Calculated properties

According to GGA-PBEsol, the (0001) facet of LiFe₆Ge₄ (space group R3̄m, No. 166) (thickness t = 12.7 Å) (remark: not the ground state) has an electron work function of 4.89 eV.
According to r²SCAN, Ge₃As₄ (space group P4̄3m, No. 215) has a longitudinal sound velocity vl (polycrystalline) of 4.421 km/s, a polycrystalline transverse sound velocity of 2.600 km/s and a Debye characteristic temperature from elastic data of 300.4 K.
As measured, PbSO3 (phase not stated) has a formation enthalpy of -669.9 kJ/mol (298 K). At the GGA-PBE level, PbSO3 (space group P21/m) shows an E_form of -1.31 eV atom⁻¹.
At the SevenNet-0 (machine-learned potential) level, Al5In3O12 (space group P1) shows a volume per atom of 9.8 Å3/atom.
At the GGA-PBE level, a neutral Ni-on-Al antisite in RhNiAl2 (space group P4/mmm) (32-atom cell, from the pure elements) (remark: doubtful: it includes the strain energy of another functional's geometry) shows a defect formation enthalpy ΔHf of 1.24 eV.
According to GGA-PBE, Cd₂Zn₂SeTe₃ (space group R3m, No. 160) has a volume per atom of 31.2 Å3/atom.
According to GGA-PBE, Ti3NbN4 (space group I4/mmm) has a volume per atom of 9.9 Å3/atom.
According to GGA-PBE, the (110) facet of MnPtAs (space group F4̄3m, No. 216) (thickness t = 6.3 Å) has an electron work function of 4.59 eV.
At the GGA-PBEsol level, the (112̄0) facet of molybdenum phosphide (MoP) (space group P6₃/mmc, No. 194) (thickness t = 4.8 Å) shows a mean NN distance of 2.360 Å, a film thickness measured between the outermost atomic centers of 3.398 Å and a min. internuclear distance of 2.293 Å.
At the WC level, the neutral v_O defect (3-fold site) in a sheet of HAlO₂ (cell size N_atoms = 32) (remark: doubtful) shows an electron affinity (EA) of 1.01 eV.
According to r²SCAN, the F_O defect in ferroelectric sodium nitrite (1 out of 16) has a lattice parameter a of 3.466 Å, a unit cell dimension b of 5.398 Å, a lattice parameter c of 5.516 Å, a ⟨dNN⟩ at the dopant site of 1.947 Å and a volumetric strain based on volume per atom of 0.786 %.
Measurements on BaSe (cubic, Fm-3m) find an ionisation energy of 4.7 eV (298 K, photoelectric threshold). According to SCAN, the (110) facet of rocksalt barium selenide (space group Fm3̄m, No. 225) (thickness t = 6.9 Å) has an IP of 3.65 eV.
At the MACE-MPA-0 (machine-learned potential) level, LaPd2As2 (space group I4/mmm) shows a volume per atom of 19.7 Å3/atom.
According to PET-OMAD-S+D3(BJ) (machine-learned potential), the neutral Zrᵢ defect in Hf₂ZrS₄Se₂ (space group C2/m, No. 12) (27-atom simulation cell, with respect to the elemental phases) has a defect formation enthalpy ΔHf of -1.92 eV.
At the r²SCAN level, Y₄Sb₂S₃ (space group P6̄m2, No. 187) (remark: doubtful: differences from other cells or methods may come from unequal k-meshes, smearings or other settings) shows a Hill-averaged shear modulus GH of 34.10 GPa, an isotropic Young's modulus in the Voigt–Reuss–Hill (VRH) scheme of 86.99 GPa, an elastic tensor component C11 of 106.2 GPa, an elastic tensor component C12 of 50.32 GPa, an elastic tensor component C13 of 36.60 GPa and an elastic tensor component C33 of 121.8 GPa.
At the HSE06@PBE level, the neutral v_Se defect (next to 1 Bi and 2 Sb) in a sheet of BiSbSe₂Te (cell size N_atoms = 20) shows a calculated largest eigenvalue gap in the neighborhood of the Fermi level of 0.730 eV and a calculated occupied-unoccupied gap of 0.528 eV.